## Ca2RhPt3 (space group R-3m)
hybrid DFT (HSE06) results
remark: without LO-TO splitting
ω_max(Γ): 236 cm^-1

## Bi2Ti4O11 (space group C2/m)
DFT (PBEsol) results
remark: without LO-TO splitting
ω_max(Γ): 882 cm^-1

## Ge2PtS2Te (space group P3m1)
rev-vdW-DF2 results
remark: without LO-TO splitting
ω_max(Γ): 216 cm^-1

## RuPb2 (space group I4/mcm), at 1.5 GPa
hybrid DFT (HSE06) results
remark: without LO-TO splitting
ω_max(Γ): 194 cm^-1

## RbGeSbBr6 (space group P312), +1% uniaxial strain along [0001]
DFT (r2SCAN) results
remark: without LO-TO splitting
ω_max(Γ): 187 cm^-1

## TaWSiC3 (space group P3m1)
optB88-vdW results
remark: without LO-TO splitting
ω_max(Γ): 725 cm^-1

## La3AlS (space group Pm-3m), on the lattice of La3ScS
DFT (LDA) results
remark: without LO-TO splitting
ω_max(Γ): 364 cm^-1

## GaBr2I (space group P6_3/mmc)
DFT (LDA) results
remark: doubtful: it relaxed to a cell whose proportions differ from the given one's by over 8%; without LO-TO splitting
ω_max(Γ): 194 cm^-1